First-principles data

crystal	case	method	remark	result
vapor-phase ligand metathesis of Co(CH$_2$CHCH$_2$)(CO)$_3$ with Al(C$_2$H$_5$)$_3$ giving Co(C$_2$H$_5$)(CO)$_3$ and Al(CH$_2$CHCH$_2$)(C$_2$H$_5$)$_2$	-	PBE0-D3(BJ)//ωB97X-D3(BJ)	not checked against measurements; a lower saddle may exist	298 K enthalpy of the transition structure for elementary step 2 of 2 on the singlet PES relative to infinitely separated reactants 48.7 kJ mol⁻¹
the gas-phase ligand exchange AlH(CH3)2 + TiCl4 → AlH(CH3)Cl + Ti(CH3)Cl3	-	ωB97M-V//ωB97X-D3(BJ)	not checked against measurements; DFT didn't confirm the whole path; the saddle lies below the separated products; a lower saddle may exist; part of the path wasn't followed, so the barrier may be higher	singlet TS enthalpy at 298 K with respect to the isolated reactants -23.2 kJ mol⁻¹
gas-phase reaction Ru(C2H5)Cp(CO)2 + Si(NH2)(OSiH3)3 → Ru(NHSi(OSiH3)3)Cp(CO)2 + C2H6	second reactant: a molecular model of an amino group on oxide; surface modeled: silicon oxynitride	r2SCAN-D4//ωB97X-D3(BJ)	not checked against measurements	298 K enthalpy of the transition structure for elementary step 2 of 3 on the singlet PES relative to infinitely separated reactants 83.0 kJ mol⁻¹
gas-phase ligand exchange Rh(acac)(cod) + AlCl3 → Rh(cod)Cl + Al(acac)Cl2	acac: acetylacetonate, cod: 1,5-cyclooctadiene	r2SCAN-D4//ωB97X-D3(BJ)	not checked against measurements; a lower saddle may exist; a far lower saddle may exist	298 K enthalpy of the transition structure for elementary step 1 of 2 on the singlet PES relative to infinitely separated reactants -34.1 kJ mol⁻¹
vapor-phase ligand metathesis of W(CH$_3$)$_3$F$_3$ with Al(CH$_3$)$_3$ giving W(CH$_3$)$_4$F$_2$ and Al(CH$_3$)$_2$F	-	r2SCAN-D4//ωB97X-D3(BJ)	not checked against measurements	298 K enthalpy of the transition structure for elementary step 2 of 2 on the singlet PES relative to infinitely separated reactants -65.8 kJ mol⁻¹
reaction of W(NH$_2$)$_3$Cl$_3$ with NH$_3$ to form W(NH$_2$)$_4$Cl$_2$ and HCl in the gas phase	-	PBE0-D3(BJ)//ωB97X-D3(BJ) (ωB97X-V for some structures)	the same calculation in ωB97M-V missed its lab check on activation energies	298 K enthalpy of the transition structure for elementary step 1 of 2 on the singlet PES relative to infinitely separated reactants 13.4 kJ mol⁻¹
gas-phase reaction Ru(C2H5)Cp(CO)2 + Si(OH)2(OSiH3)2 → Ru(OSi(OH)(OSiH3)2)Cp(CO)2 + C2H6	second reactant: a molecular model of a geminal silanol; surface modeled: silica	PW6B95-D3(BJ)//ωB97X-D3(BJ)	not checked against measurements; DFT didn't confirm the whole path	298 K enthalpy of the transition structure for elementary step 1 of 2 on the singlet PES relative to infinitely separated reactants 118.7 kJ mol⁻¹
vapor-phase ligand metathesis of GaH(CH$_3$)$_2$ with AlH$_3$ giving GaH$_2$(CH$_3$) and AlH$_2$(CH$_3$)	-	r2SCAN-D4//ωB97X-D3(BJ)	not checked against measurements	298 K enthalpy of the transition structure for elementary step 2 of 2 on the singlet PES relative to infinitely separated reactants -67.3 kJ mol⁻¹
the gas-phase ligand exchange Pt(CH3)2(cod) + Al(CH3)2Cl → Pt(CH3)(cod)Cl + Al(CH3)3	cod: 1,5-cyclooctadiene	PW6B95-D3(BJ)//ωB97X-D3(BJ)	not checked against measurements; the saddle lies below the separated products; part of the path wasn't followed, so the barrier may be higher	singlet TS enthalpy at 298 K with respect to the isolated reactants -6.1 kJ mol⁻¹
gas-phase ligand exchange SiH$_2$(OCH$_3$)$_2$ + SiH$_4$ → 2 SiH$_3$OCH$_3$	-	ωB97M-V//ωB97X-D3(BJ)	not checked against measurements; part of the path wasn't followed, so the barrier may be higher	singlet TS enthalpy at 298 K with respect to the isolated reactants 102.4 kJ mol⁻¹
gas-phase oxidative addition Ir(Me-amd)(CO) + H2 → IrH2(Me-amd)(CO)	Me-amd: N,N'-dimethylacetamidinate	PW6B95-D3(BJ)//ωB97X-D3(BJ)	the same calculation in ωB97M-V missed its lab check on activation energies; a lower saddle may exist	298 K enthalpy of the transition structure for elementary step 2 of 2 on the singlet PES relative to infinitely separated reactants -111.9 kJ mol⁻¹
vapor-phase ligand metathesis of PtF$_6$ with In(CH$_3$)$_3$ giving Pt(CH$_3$)F$_5$ and In(CH$_3$)$_2$F	-	ωB97M-V//ωB97X-D3(BJ)	not checked against measurements; one step's saddle wasn't found in DFT; strong spin-orbit coupling is left out	enthalpy of the transition state at 298 K relative to the separated reactants for step 2 of 2 on the triplet pathway -378.1 kJ mol⁻¹
vapor-phase silylation Rh(acac)(1,5-cod) + SiHCl$_3$ → Rh(SiCl$_3$)(1,5-cod) + Hacac	Hacac: acetylacetone (enol), acac: acetylacetonate, cod: 1,5-cyclooctadiene	PW6B95-D3(BJ)//ωB97X-D3(BJ)	not checked against measurements	298 K enthalpy of the transition structure for elementary step 2 of 2 on the singlet PES relative to infinitely separated reactants 66.2 kJ mol⁻¹
the gas-phase ligand exchange Rh(Me-amd)(CO)2 + AlCl3 → RhCl(CO)2 + Al(Me-amd)Cl2	Me-amd: N,N'-dimethylacetamidinate	r2SCAN-D4//ωB97X-D3(BJ)	not checked against measurements	298 K enthalpy of the transition structure for elementary step 2 of 2 on the singlet PES relative to infinitely separated reactants -103.2 kJ mol⁻¹
gas-phase protolysis Pt(MeCp)(CH3)3 + HBr → Pt(MeCp)(CH3)2Br + CH4	-	PBE0-D3(BJ)//ωB97X-D3(BJ)	the same calculation in ωB97M-V missed its lab check on activation energies	298 K enthalpy of the transition structure for elementary step 2 of 2 on the singlet PES relative to infinitely separated reactants 78.8 kJ mol⁻¹
vapor-phase silylation Ir(acac)(1,5-cod) + SiH$_2$Cl$_2$ → Ir(SiHCl$_2$)(1,5-cod) + Hacac	Hacac: acetylacetone (enol), acac: acetylacetonate, cod: 1,5-cyclooctadiene	r2SCAN-D4//ωB97X-D3(BJ)	not checked against measurements	298 K enthalpy of the transition structure for elementary step 1 of 2 on the singlet PES relative to infinitely separated reactants 2.5 kJ mol⁻¹
reaction of IrCl3 with SiH2Cl2 to form Ir(SiHCl2)Cl2 and HCl in the gas phase	-	ωB97M-V//ωB97X-D3(BJ)	not checked against measurements; strong spin-orbit coupling is left out	enthalpy of the transition state at 298 K relative to the separated reactants for step 2 of 2 on the triplet pathway -48.1 kJ mol⁻¹
the gas-phase addition MoO2(acac)2 + HCHO → Mo(HCOO)(acac)2(OH)	acac: acetylacetonate	r2SCAN-D4//ωB97X-D3(BJ)	not checked against measurements	enthalpy of the transition state at 298 K relative to the separated reactants for step 2 of 2 on the triplet pathway 142.6 kJ mol⁻¹
gas-phase ligand exchange Ru(acac)2(CO)2 + BH3 → RuH(acac)(CO)2 + BH2OC(CH3)(CHC(CH3)(O))	acac: acetylacetonate	PBE0-D3(BJ)//ωB97X-D3(BJ) (ωB97X-V for some structures)	not checked against measurements	298 K enthalpy of the transition structure for elementary step 1 of 2 on the singlet PES relative to infinitely separated reactants -26.3 kJ mol⁻¹
the gas-phase ligand exchange MoO2(acac)2 + BCl3 → MoO2(acac)Cl + BCl2OC(CH3)(CHC(CH3)(O))	acac: acetylacetonate	PW6B95-D3(BJ)//ωB97X-D3(BJ)	not checked against measurements; part of the path wasn't followed, so the barrier may be higher	singlet TS enthalpy at 298 K with respect to the isolated reactants 23.8 kJ mol⁻¹